compound; space group; functional; B_0 [GPa]
Co₂AlSi₂; P3̄m1, no. 164; DFT-r2SCAN; 198
Ba₉Te₂Se; C2/m, no. 12; PET-OMAD-S (machine-learned potential); 12